When the calcium rhodium platinum silicide CaRhPtSi2 [I-4m2] is calculated with r2SCAN meta-GGA, the reflectance at 589 nm is 54.57 %, the refractive index at 589 nm is 2.101, the extinction coefficient at 589 nm is 2.981, the refractive index at 193 nm is 1.758 and the extinction coefficient at 193 nm is 1.685.
We ran PET-OMat-S (machine-learned potential) on PdNi12Ag3 intermetallic [P4/mmm] and found that its shear modulus (Hill average) is 69.91 GPa, its Young's modulus (Hill average) is 184.8 GPa, its elastic constant C11 is 227.9 GPa, its elastic constant C12 is 145.0 GPa, its elastic constant C13 is 145.1 GPa and its elastic constant C33 is 226.9 GPa.